Calculated properties

Q: What does LAK on r2SCAN geometries give for a Zn atom (bonded to 4 O; 3.57 Å from the defect) at an O vacancy holding two H (charge +2; as one H on metal and a hydroxyl; the missing O was bonded to 3 In; nearest metals In at 1.9 Å, In at 2.2 Å, In at 2.7 Å, In at 3.1 Å and In at 3.3 Å) in amorphous InZnO_x (In/Zn = 5/1) (remark: such values missed their lab check; a learned potential made the glass)?
A: The ⁶⁷Zn quadrupolar coupling constant C_Q is 21.5 MHz.

Q: What does LAK on r2SCAN geometries give for a Zn atom (bonded to 4 O; 3.74 Å from the defect) at an O vacancy (charge 0; the missing O was bonded to 1 Ga and 2 Zn; nearest metals Ga at 1.5 Å, Zn at 1.5 Å, Zn at 2.1 Å, Ga at 3.2 Å and Zn at 3.4 Å) in amorphous GaZnO_x (Ga/Zn = 1/2) (remark: such values missed their lab check; a learned potential made the glass)?
A: The ⁶⁷Zn quadrupolar coupling constant C_Q is 29.3 MHz.